Simulation summary

With r2SCAN+rVV10, we obtain for C$_{16}$H$_{18}$N$_{4}$Na$_{2}$O$_{12}$V$_{2}$ [#2] an electron effective mass along a direction 18° from [110] of 0.34 m_0 and an electron effective mass along a direction 21° from [1$\bar{1}$0] of 5.2 m_0.
With r2SCAN+rVV10 shifted to the HSE06 gap, we obtain for Sn2O(C4O4)·H2O [C2/m] an a-axis refractive index at 589 nm of 1.89, a refractive index along c* at a wavelength of 589 nm of 2.25 and an index of refraction along b at a wavelength of 589 nm of 2.32.
With DFT-r2SCAN, we obtain for Hf3Ge2 [P4/mbm] a real part of the dielectric constant at a wavelength of 633 nm of 5.5 and an Im(ε) at 633 nm of 15.
With DFT-r2SCAN, we obtain for Rb2AgZnF6 [I4/mmm] a formation energy per atom of -2.4 eV per atom.
Calculations on Zr$_{2}$Pt$_{2}$Zn [#127] with DFT-r2SCAN yield an absolute value of eQV_zz/h at the zinc nucleus of 11.9 MHz and a highest pure quadrupole resonance frequency of zinc of 3.56 MHz.
Calculations on Y2Pd2Pt4Si [I4/mmm] with DFT-r2SCAN yield a mean Bader effective charge Q$_{B}$ of Y of 1.88 e, a mean Bader effective charge Q$_{B}$ of Pd of -0.56 e, a mean Bader effective charge Q$_{B}$ of Pt of -1.11 e and a mean Bader effective charge Q$_{B}$ of Si of 1.76 e.
With r2SCAN+rVV10, we obtain for PdSbTe [P21/c] a N(E$_{F}$) with SOC of 0.47 per eV per atom.
With DFT-r2SCAN, we obtain for Mg$_{2}$GeO$_{4}$ (magnesium orthogermanate) [#62] an electron effective mass of 0.41 m_0.